## Ga(OH)2 + Cl channel of gas-phase GaCl(OH)2 dissociation
CCSD(T)//ωB97X-D3(BJ) results
remark: not checked against measurements
0 K bond dissociation energy: 4.32 eV